r2SCAN+U predicts that LiCaPuO5 [C2/c] has a shortest Pu–O distance of 1.89 Å, a shortest Li–O distance of 1.92 Å and a shortest Ca–O distance of 2.27 Å.
DFT (r2SCAN) predicts that monoclinic AlZn8Cu2 [C2/m] has a shortest Cu–Zn distance of 2.59 Å, a shortest Zn–Zn distance of 2.60 Å and a shortest Zn–Al distance of 2.62 Å.
r2SCAN+rVV10 gives monoclinic Tl4Te2Se5 [Cm] a shortest Te–Se distance of 2.50 Å and a shortest Tl–Se distance of 3.00 Å.
r2SCAN+U predicts that tetragonal TaCrSr2O6 [I4/m] has a shortest Cr–O distance of 1.98 Å, a shortest Ta–O distance of 1.98 Å and a shortest Sr–O distance of 2.64 Å.
DFT (r2SCAN) gives Sc2ZnSe [Cmcm] a shortest Zn–Zn distance of 2.60 Å and a shortest Sc–Se distance of 2.67 Å.
r2SCAN+rVV10 gives orthorhombic HoPrSe3 [Cmcm] a shortest Ho–Se distance of 2.75 Å and a shortest Pr–Se distance of 2.93 Å.
DFT (r2SCAN) gives Nb2Cr3Ga [R-3m] a shortest Cr–Cr distance of 2.40 Å, a shortest Cr–Ga distance of 2.52 Å and a shortest Nb–Ga distance of 2.83 Å.
DFT (r2SCAN) predicts that hexagonal KSb4O6I [P6/mmm] has a shortest Sb–O distance of 1.97 Å, a shortest K–O distance of 3.33 Å and a shortest Sb–I distance of 3.93 Å.
r2SCAN+rVV10 gives monoclinic C7H9N3O [P21/c] a shortest H–N distance of 1.01 Å, a shortest C–H distance of 1.08 Å, a shortest C–O distance of 1.25 Å and a shortest C–C distance of 1.39 Å.
DFT (r2SCAN) gives trigonal TaPaBaO6 [P-31c] a shortest Ta–O distance of 2.00 Å, a shortest Pa–O distance of 2.18 Å and a shortest Ba–O distance of 2.74 Å.
r2SCAN+U gives Rb3U2PuO9 [P3m1] a shortest U–O distance of 2.07 Å, a shortest Pu–O distance of 2.21 Å and a shortest Rb–O distance of 3.05 Å.
DFT (r2SCAN) gives V4ZnGaN2 [P-6m2] a shortest V–N distance of 2.00 Å, a shortest V–Ga distance of 2.69 Å and a shortest V–Zn distance of 2.72 Å.
DFT (r2SCAN) gives Co3Te4 [Fd-3m] a shortest Co–Te distance of 2.53 Å.
DFT (r2SCAN) predicts that orthorhombic MoW2Nb3 [Cmmm] has a shortest Nb–Mo distance of 2.78 Å and a shortest Nb–W distance of 2.79 Å.
r2SCAN+rVV10 gives triclinic C10H9Cl2N3O5 [P-1] a shortest H–O distance of 0.98 Å, a shortest H–N distance of 1.02 Å, a shortest C–H distance of 1.08 Å, a shortest C–O distance of 1.23 Å, a shortest C–N distance of 1.32 Å and a shortest C–C distance of 1.37 Å.
DFT (r2SCAN) gives cubic AlPtGe [F-43m] a shortest Pt–Al distance of 2.57 Å and a shortest Pt–Ge distance of 2.57 Å.
DFT (r2SCAN) predicts that monoclinic Cu2Eu2CaO6 [C2/c] has a shortest Cu–O distance of 1.90 Å, a shortest Eu–O distance of 2.30 Å and a shortest Ca–O distance of 2.32 Å.
r2SCAN+rVV10 gives Rb3DyTm2Te6 [C2/m] a shortest Tm–Te distance of 3.06 Å, a shortest Dy–Te distance of 3.09 Å and a shortest Rb–Te distance of 3.59 Å.
DFT (r2SCAN) gives Nb2V3Ru [R-3m] a shortest V–Ru distance of 2.51 Å and a shortest Nb–V distance of 2.93 Å.
r2SCAN+U predicts that tetragonal CuTl2F4 [I4/mmm] has a shortest Cu–F distance of 1.89 Å and a shortest Tl–F distance of 2.85 Å.
DFT (r2SCAN) gives Nb3CrRu2 [P4/mmm] a shortest Nb–Cr distance of 2.66 Å and a shortest Nb–Ru distance of 2.71 Å.
DFT (r2SCAN) gives cubic GaCo4Nb [F-43m] a shortest Co–Co distance of 2.36 Å, a shortest Co–Ga distance of 2.77 Å and a shortest Nb–Co distance of 2.77 Å.
DFT (r2SCAN) predicts that SrGe5 [Imma] has a shortest Ge–Ge distance of 2.57 Å and a shortest Sr–Ge distance of 3.21 Å.
DFT (r2SCAN) predicts that orthorhombic Cu5Pt6B [Immm] has a shortest Pt–B distance of 2.30 Å and a shortest Pt–Cu distance of 2.52 Å.